DFT results

Ti2AlC (P63/mmc), interstitial P, under 1 bar each of PH3 and H2, if no compound forms
functional: r²SCAN
remark: not checked against measurements; beyond the dilute limit, so only a formal value
log10 of the equilibrium concentration of dissolved P in atoms per host atom at 100 °C: 7.7
log10 of the equilibrium concentration of dissolved P in atoms per host atom at 400 °C: 4.5
log10 of the equilibrium concentration of dissolved P in atoms per host atom at 800 °C: 3.2

IrO2 (P42/mnm, No. 136), P_i center, in equilibrium with PH3 and H2 at 1 bar each, compound phases excluded
functional: RPBE on rescaled r2SCAN geometries
remark: not checked against measurements
log10 of the equilibrium concentration of dissolved P in atoms per host atom at 100 °C: -28.3
log10 of the equilibrium concentration of dissolved P in atoms per host atom at 400 °C: -15.7
log10 of the equilibrium concentration of dissolved P in atoms per host atom at 800 °C: -9.7

Ni2Al3 (P-3m1), interstitial P, P takes a site of Al and pushes that atom out, under 1 bar each of PH3 and H2, if no compound forms
functional: r²SCAN
remark: not checked against measurements
log10 of the equilibrium concentration of dissolved P in atoms per host atom at 100 °C: -10.6
log10 of the equilibrium concentration of dissolved P in atoms per host atom at 400 °C: -5.5
log10 of the equilibrium concentration of dissolved P in atoms per host atom at 800 °C: -2.9

AlTiN2 (I41/amd, No. 141), P_i center, P on the N site with the host atom pushed off it, p(P2) = 1 bar, assuming no compound formation
functional: r2SCAN+rVV10 on rescaled r2SCAN geometries
remark: not checked against measurements; the small cell strains the interstitial, raising its energy
log10 of the equilibrium concentration of dissolved P in atoms per host atom at 100 °C: -94.7
log10 of the equilibrium concentration of dissolved P in atoms per host atom at 400 °C: -54.7
log10 of the equilibrium concentration of dissolved P in atoms per host atom at 800 °C: -36.1